## a-Ga-Zn-O (cation ratio Ga:Zn = 1:2), O atom (bonded to 2 Ga and 1 Zn at 1.85 to 1.93 Å), non-defective cell, melt-quench realization 6
r2SCAN with semicore states results
remark: such values missed their lab check; a learned potential made the glass
¹⁷O quadrupolar coupling constant C_Q: 2.64 MHz

## amorphous In-Ga oxide (In:Ga = 3:1), O atom (bonded to 2 In and 1 Ga; 2.52 Å from the defect) at an O vacancy (charge +2; the missing O was bonded to 3 In and 1 Ga; nearest metals In at 2.1 Å, In at 2.2 Å, In at 2.6 Å, Ga at 2.6 Å and In at 3.6 Å)
DFT (r2SCAN) results
remark: such values missed their lab check; a learned potential made the glass
¹⁷O quadrupolar coupling constant C_Q: 5.96 MHz
ηQ: 0.57

## amorphous In-Ga-Zn-O (In:Ga:Zn = 2:1:1), O atom (bonded to 2 In and 1 Zn at 1.94 to 2.17 Å), non-defective cell, melt-quench realization 8
r2SCAN with semicore states results
remark: such values missed their lab check; a learned potential made the glass
¹⁷O quadrupolar coupling constant C_Q: 4.49 MHz

## a-In-Ga-O (cation ratio In:Ga = 1:1), O atom (bonded to 3 In and 1 Ga at 1.90 to 2.38 Å), non-defective cell, melt-quench realization 8
LAK on r2SCAN geometries results
remark: such values missed their lab check; a learned potential made the glass
¹⁷O quadrupolar coupling constant C_Q: -3.71 MHz

## amorphous Ga-Zn oxide (Ga:Zn = 5:1), O atom (bonded to 2 Ga and 1 Zn; 2.68 Å from the defect) at interstitial H (charge +1; as a hydroxyl; nearest metals Ga at 2.5 Å, Ga at 2.6 Å, Ga at 3.1 Å, Ga at 3.4 Å and Ga at 3.5 Å)
LAK on r2SCAN geometries results
remark: such values missed their lab check; a learned potential made the glass
¹⁷O quadrupolar coupling constant C_Q: 4.30 MHz

## a-In-Zn-O (cation ratio In:Zn = 5:1), O atom (bonded to 3 In and 1 Zn; to 4 In without the defect; 3.18 Å from the defect) at interstitial H (charge -1; as H on metal; nearest metals In at 1.9 Å, In at 1.9 Å, In at 3.2 Å, In at 3.2 Å and In at 3.5 Å)
HSE06 on r2SCAN geometries results
remark: such values missed their lab check; a learned potential made the glass; usually not the lowest form at this charge; includes a lasting rearrangement of the glass
¹⁷O quadrupolar coupling constant C_Q: 3.57 MHz

## amorphous In-Ga-Zn oxide (In:Ga:Zn = 3:2:1), O atom (bonded to 3 In and 1 Ga; 3.12 Å from the defect) at interstitial H (charge -1; as H on metal; nearest metals In at 1.8 Å, In at 2.2 Å, Ga at 3.0 Å, Zn at 3.6 Å and In at 3.7 Å)
HSE06 on r2SCAN geometries results
remark: such values missed their lab check; a learned potential made the glass; usually not the lowest form at this charge; includes a lasting rearrangement of the glass
¹⁷O quadrupolar coupling constant C_Q: -2.99 MHz

## a-Ga-Zn-O (cation ratio Ga:Zn = 2:1), O atom (of a hydroxyl; neighbours Zn at 2.03 Å (which has 4 O), Ga at 2.04 Å (5 O), Zn at 2.15 Å (4 O); H at 0.970 Å; 0.97 Å from the defect) at interstitial H (charge -1; as a hydroxyl; nearest metals Ga at 2.4 Å, Zn at 2.4 Å, Zn at 2.5 Å, Ga at 3.0 Å and Ga at 3.4 Å)
DFT (r2SCAN) results
remark: such values missed their lab check; a learned potential made the glass; metals trap two of the electrons; includes a lasting rearrangement of the glass
¹⁷O quadrupolar coupling constant C_Q: -5.58 MHz
ηQ: 0.62

## amorphous In-Ga-Zn-O (In:Ga:Zn = 4:1:1), O atom (bonded to 2 In and 2 Ga; 3.50 Å from the defect) at interstitial H (charge -1; as a hydroxyl; nearest metals In at 2.5 Å, In at 2.5 Å, Zn at 2.5 Å, In at 2.8 Å and In at 3.0 Å)
LAK on r2SCAN geometries results
remark: such values missed their lab check; a learned potential made the glass; metals trap two of the electrons, and in HSE06 such forms are almost never as stable as charge +1; includes a lasting rearrangement of the glass
¹⁷O quadrupolar coupling constant C_Q: -2.98 MHz

## a-In-Zn-O (cation ratio In:Zn = 1:5), O atom (bonded to 4 Zn; 3.88 Å from the defect) at an O vacancy (charge 0; the missing O was bonded to 1 In and 3 Zn; nearest metals Zn at 1.6 Å, Zn at 2.1 Å, Zn at 2.3 Å, In at 2.6 Å and Zn at 3.3 Å)
LAK on r2SCAN geometries results
remark: such values missed their lab check; a learned potential made the glass
¹⁷O quadrupolar coupling constant C_Q: -2.80 MHz

## a-In-Ga-O (cation ratio In:Ga = 2:1), O atom (bonded to 3 In and 1 Ga; 2.90 Å from the defect) at interstitial H (charge -1; as a hydroxyl; nearest metals In at 2.6 Å, In at 2.8 Å, In at 2.8 Å, In at 2.8 Å and Ga at 2.8 Å)
LAK on r2SCAN geometries results
remark: such values missed their lab check; a learned potential made the glass; metals trap two of the electrons, and in HSE06 such forms are almost never as stable as charge +1; includes a lasting rearrangement of the glass
¹⁷O quadrupolar coupling constant C_Q: 2.18 MHz

## amorphous In-Ga-Zn oxide (In:Ga:Zn = 3:1:1), O atom (bonded to 2 In, 1 Ga and 1 Zn; 3.47 Å from the defect) at an O vacancy (charge +2; the missing O was bonded to 3 In and 1 Zn; nearest metals In at 2.2 Å, In at 2.4 Å, Zn at 2.7 Å, In at 2.7 Å and Zn at 2.9 Å)
HSE06 on r2SCAN geometries results
remark: such values missed their lab check; a learned potential made the glass; the sign means little, as η is near 1
¹⁷O quadrupolar coupling constant C_Q: -2.12 MHz